Q: What does DFT-r2SCAN give for Rb2Li4Te3 (I4/mmm, #139)?
A: The ρ is 3.66 g/cm³, the energy relative to competing phases is 11 meV atom⁻¹ and the E_coh is 2.85 eV atom⁻¹.

Q: What does DFT-r2SCAN give for Rb2NaVO4 (Cmc21, #36)?
A: The ρ is 3.40 g/cm³, the energy relative to competing phases is 50 meV atom⁻¹ and the E_coh is 4.65 eV atom⁻¹.

Q: What does rev-vdW-DF2 give for RbAuS (Cmcm, #63)?
A: The ρ is 5.87 g/cm³ and the energy relative to competing phases is -27 meV atom⁻¹.

Q: What does DFT-r2SCAN give for SrZn2Ge2 (I4/mmm, #139)?
A: The ρ is 5.96 g/cm³, the energy relative to competing phases is -14 meV atom⁻¹, the E_coh is 2.92 eV atom⁻¹ and the N(E_F) is 0.17 per eV per atom.